{"formula": "SnZn4SeTe4", "sg": "R3m", "xc": "PET-OMAD-S (machine-learned potential)", "remark": "without LO-TO splitting", "highest zone-center phonon frequency [cm-1]": 188}
{"formula": "Ba3Sn2", "sg": "P43212", "xc": "mBJ", "remark": "doubtful: the k-points may have missed a band edge, or a crossing of bands", "mean electron effective mass [m_e]": 1.05}
{"formula": "B3Sb2As", "sg": "Imm2", "case": "ε_biax = -1.5% in the (001) plane", "xc": "MACE-MPA-0 (machine-learned potential)", "volume [Å³/atom]": 16.6}
{"formula": "In2Ga2PAs3", "sg": "Pm", "xc": "PBEsol", "lattice constant a [Å]": 5.797, "lattice constant b [Å]": 4.103, "lattice constant c [Å]": 8.262, "density [g/cm³]": 5.279, "mean distance to the nearest neighbour [Å]": 2.460, "β of the conventional cell [°]": 90.08}